crystal & symmetry & method & electronic DOS in a window of about ±0.2 eV centered on the Fermi energy [states/eV per atom] \\
\hline
AgAu6Ti & C2/m, no. 12 & DFT (PBEsol) & 0.507 \\
Ti2V2CN3 & Cmmm & BLYP & 0.544 \\